First-principles data

PBEsol gives SrN₃Cl in P2₁/m a formation energy per atom of -0.97 eV atom⁻¹.